Computed values

According to r2SCAN+rVV10 with HSE06 band edges, the face-centered cubic Rh(111)/trigonal TiS2(0001) contact (remark: this method failed a lab check: a barrier's change between two metals on one substrate) has an electron barrier of 0.260 eV and a hole barrier of 0.355 eV.
According to r2SCAN with HSE06 band edges, the Sn/CdTe(110) metal-semiconductor junction (remark: this method failed a lab check: a barrier's change between two contacts on one III–V crystal; this method failed a lab check: a barrier's change between two nitrides or other such compounds on Si or Ge) has an electron barrier of 0.317 eV and a hole barrier of 0.926 eV. In the lab, the interface of Sn with CdTe shows a conduction band offset of 0.26 eV (in size, (111) face, alpha-Sn on CdTe(111), photoemission) and a valence band offset of 1.1 eV (Sn's edge is the higher, (111) face, alpha-Sn on CdTe(111), photoemission).
According to r2SCAN+rVV10 with HSE06 band edges, the hexagonal C(0001)/cubic CaF2(111) contact (remark: this method failed a lab check: a barrier's change between two metals on one substrate) has an electron barrier of 4.38 eV and a hole barrier of 5.11 eV.
According to r2SCAN+rVV10 with HSE06 band edges, the hexagonal NbN(10-10)/monoclinic TiS3(001) contact (remark: this method failed a lab check: a barrier's change between two metals on one substrate) has an electron barrier of 0.521 eV and a hole barrier of 0.566 eV.
According to r2SCAN+rVV10 with HSE06 band edges, the Ru(0001)–LaAlO3(10−14) interface has an electron barrier of 1.78 eV.
According to r2SCAN+rVV10 with HSE06 band edges, the Zn(0001)–SrMoO4(112) interface has an electron barrier of 1.09 eV.
At the r2SCAN+rVV10 with HSE06 band edges level, the Ir(001)–Nb2O5(111) interface shows an electron barrier of 0.935 eV.
According to r2SCAN+rVV10 with HSE06 band edges, the face-centered cubic Ag(110)/pyrochlore Gd2Ti2O7(110) contact (remark: this method failed a lab check: a barrier's change between two metals on one substrate; 4f levels left out) has an electron barrier of 0.914 eV and a hole barrier of 3.58 eV.